Computed values

Task: estimate the hybrid DFT (HSE06) result for fluorine interstitial defect in amorphous In-Ga-Zn oxide of metal composition In:Ga:Zn = 5:1:3 (fluoride site in the -1 state, F–cation distances 1.99 Å (Ga) and 2.21 Å (In), EF at the CB edge, ref. ½F2) (remark: a learned potential made the glass; not checked against measurements; one site in one model).
Answer: formation energy (charge -1) -2.80 eV

Task: estimate the r²SCAN+rVV10 result for a vacuum-separated HfO2 (111) slab containing 5 cation layers and constructed from the monoclinic structure (space group P21/c) (in-plane lattice constants optimized, areas taken before relaxation, unpassivated) (remark: not checked against measurements; the k-mesh can miss a band edge).
Answer: electron affinity (from the bulk band edge, mean of both faces) 2.79 eV

Task: estimate the transition-state theory on HSE06-D3(BJ)//r²SCAN+rVV10 result for the reaction O-Si(nPr)Cl2* + H2O → O-Si(nPr)Cl(OH)* + HCl (co-reactant's ligand exchange; following O-H* + Si(nPr)Cl3 → O-Si(nPr)Cl2* + HCl; the grafted Si is bonded to one O of the surface) on a-SiO2 surface, OH coverage 4.1 nm⁻² (surface supercell of 1.45 nm²) (remark: r2SCAN+rVV10 missed its lab check on barriers; a lower path may exist; one patch of a glass that a learned potential made).
Answer: log10 of the rate constant of crossing the barrier in s⁻¹ (from the adsorbed state, 300 °C) 4.1 and log10 of the rate constant of crossing the barrier in s⁻¹ (from the adsorbed state, 400 °C) 5.2

Q: What does rev-vdW-DF2 give for tmm adsorbed on Ru(0001) (tmm: trimethylenemethane) (remark: this method missed its lab check)?
A: The formation energy (against CH4(g) and H2(g)) is 2.09 eV.

Task: estimate the transition-state theory on rev-vdW-DF2//r²SCAN+rVV10 result for the reaction HfCp(NMe2)3 → Hf(C5H5)(NMe2)2* + NMe2* (HfCp(NMe2)3 = (cyclopentadienyl)tris(dimethylamido)hafnium) at a full inhibitor layer of 3-hexyne (bound by hexyne → C6H9* + ½ H2; 3.4 per nm²) on pristine W(110) (cell footprint 1.48 nm², gas pressure set to 10 Pa) (remark: not checked against measurements; from a constrained structure, not a true saddle; the inhibitors move aside, over an unknown barrier; with estimated vibrations).
Answer: log10 of the rate constant of the reaction from the adsorbed state in s⁻¹ (250 °C) -37.8

Q: What does ωB97M-V/SMD//B3LYP-D4 with 12 explicit outer waters give for aqueous [Si(C2H4NO2)2(OH)4]²⁻ (octahedral, singlet, ligand bound by 2 amine N; ligand, in any protonation state: glycinate)?
A: The total intrinsic atomic orbital charge on the outer waters is -0.72 e.

Q: What does DFT (r2SCAN) give for a Ga atom (bonded to 4 O; 2.67 Å from the defect) at an O vacancy (charge +2; the missing O was bonded to 2 Ga and 1 Zn; nearest metals Ga at 2.1 Å, Ga at 2.7 Å, Zn at 2.7 Å, Ga at 3.4 Å and Zn at 3.9 Å) in a-InGaZnO4 obtained at a quenching rate of 270 K ps⁻¹ (remark: not checked against measurements; a learned potential made the glass; without the cell's charged background, about 0.2 eV higher per unit of positive charge; with the core hole its sign may differ)?
A: The initial-state Ga 1s binding-energy shift (relative to its element's mean in the defect-free film) is 0.38 eV and the initial-state Ga 1s binding-energy shift (relative to the same atom without the defect) is 0.61 eV.

Q: What does DFT (PBEsol) give for Mg at the Σ3 (112)[1-10] symmetric tilt grain boundary in bcc Mo (one solute atom per 0.73 nm²) (remark: the same calculation in r2SCAN missed its lab check)?
A: The segregation energy from a substitutional site in bulk Mo (negative if bound) (most stable site) is 0.02 eV.

Task: estimate the r²SCAN+rVV10 result for the band of the Si-H stretch of SiH bonded to two C and Si (one mode per cell) at the reacting site before the step C2H2(g) → C2H2* (at the two atoms of one dimer (bare Si and bare Si)) on otherwise H-covered 3C-SiC(001)-2×1 (simulation cell of 1.5 nm²).
Answer: mean length of the stretching bonds 1.482 Å and Cartesian force constant between the bond's two atoms (along the bond) 16.7 eV/Å²

Task: estimate the DD-PBE0 on HSE06 geometries result for B on Si's site next to Pt on Si's site in diamond cubic Si (space group Fd-3m) (charge 0, spin 1/2, about C3v symmetry, nucleus: Si with 4 Si at 2.35 to 2.37 Å, 6.14 Å from the atom with the most spin, mean of 3 alike).
Answer: net spin on the atom (in its Voronoi cell) 0.033 electrons

Task: estimate the CCSD(T)//PBE0-D3(BJ) result for the gas-phase reaction TaBr5 + HF → TaFBr4 + HBr.
Answer: reaction enthalpy at 298 K -28.9 kJ/mol

Q: What does HSE06 (partly with r²SCAN force constants) + T-matrix and Boltzmann transport give for interstitial lithium in alpha-beryllium oxide (defects of charge +1, no scattering by free electrons or holes, mean over crystal directions) (remark: the same calculation in r2SCAN missed its lab check on dopants that give free carriers; the defect's scattering is probably a little low)?
A: The threshold defect concentration (lowering the lattice thermal conductivity at 300 K by 10%) is 1.5e+19 cm⁻³ and the threshold defect concentration (lowering the lattice thermal conductivity at 300 K by 50%) is 3e+20 cm⁻³.

Q: What does DFT (r2SCAN) give for interstitial carbon in orthorhombic rhodium silicide (space group No. 62) (remark: not checked against measurements)?
A: The formation energy relative to that of C's most stable site (extreme Rh-rich limit, where a native defect costs no energy) is 1.55 eV, the formation energy relative to that of C's most stable site (extreme Si-rich limit, where a native defect costs no energy) is 1.07 eV and the formation energy relative to that of C's most stable site (chemical potentials midway between their two extremes) is 0.00 eV.

Q: What does DFT (r2SCAN) give for the titanium vacancy in anatase titanium dioxide (minimum-energy configuration at every charge state) (remark: a doubtful state; the supercell may bias an open shell's anisotropy; not checked against measurements)?
A: The slope of the formation energy with tensile biaxial strain in the (001) plane (charge 0) is -28 meV/%, the slope of the formation energy with tensile strain under uniaxial stress along [100] (charge 0, minimum over orientations) is -18 meV/% and the slope of the formation energy with tensile strain under uniaxial stress along [100] (charge 0, maximum over orientations) is -5 meV/%.

Task: estimate the RPBE//rev-vdW-DF2 result for CCC* on Rh(111) (remark: the same calculation in rev-vdW-DF2 missed its lab check).
Answer: formation energy (against CH4(g) and H2(g)) 6.14 eV

Task: estimate the dielectric-dependent range-separated hybrid r²SCAN result for vanadium on W's site in free-standing monolayer WS2 (2H) under 2% biaxial compression (remark: depends on the cell's size; such values missed their lab check).
Answer: transition level above valence band (+1/0) 0.09 eV, transition level below conduction band (+1/0) 3.03 eV and transition level relative to the vacuum level (+1/0) -6.26 eV